DFT results

When S grain boundary diffusion along the Σ9 (114)[1-10] symmetric tilt boundary in fcc Ir is calculated with GGA-PBEsol (remark: the same calculation in r2SCAN missed its lab check), the migration barrier of the pair of substitutional S and a vacancy on Ir sites (along [1-10]) is 1.31 eV, the migration barrier of the pair of substitutional S and a vacancy on Ir sites (along [22-1]) is 2.79 eV, the migration barrier of the S interstitial or interstitialcy (along [1-10]) is 0.86 eV and the migration barrier of the S interstitial or interstitialcy (along [22-1]) is 3.58 eV.